Q: What does HSE06 give for interstitial H in HfO2 [Pca21] (charge 0, spin 1/2, about C1 symmetry, nucleus: O with 1 H at 1.05 Å and 3 Hf at 2.12 to 2.32 Å, 1.05 Å from the atom with the most spin) (remark: this charge is never the stable one; the electron may be partly the host's own)?
A: The principal ¹⁷O hyperfine value (smallest in size) is -96.3 MHz, the principal ¹⁷O hyperfine value (middle in size) is -96.8 MHz, the principal ¹⁷O hyperfine value (largest in size) is -148 MHz and the core-polarization part of the isotropic ¹⁷O hyperfine coupling is 12.8 MHz.

Q: What does HSE06 give for Cu_{i} in α-Al2O3 [R-3c, #167] (charge 0, spin 1/2, about C1 symmetry, nucleus: O with 3 Al at 1.80 to 1.89 Å and 1 Cu at 2.03 Å, 2.45 Å from the atom with the most spin) (remark: this charge is never the stable one)?
A: The principal ¹⁷O hyperfine value (smallest in size) is -177 MHz, the principal ¹⁷O hyperfine value (middle in size) is -177 MHz, the principal ¹⁷O hyperfine value (largest in size) is -233 MHz and the core-polarization part of the isotropic ¹⁷O hyperfine coupling is 12.5 MHz.

Q: What does HSE06 give for a nearest-neighbor B_{Si}–N_{O} pair in α-quartz SiO2 (charge +1, spin 1/2, about C1 symmetry, nucleus: O with 1 N at 1.33 Å and 1 Si at 1.75 Å, 1.33 Å from the atom with the most spin)?
A: The principal ¹⁷O hyperfine value (smallest in size) is 10.2 MHz, the principal ¹⁷O hyperfine value (middle in size) is 13.2 MHz, the principal ¹⁷O hyperfine value (largest in size) is -135 MHz and the core-polarization part of the isotropic ¹⁷O hyperfine coupling is 38.9 MHz.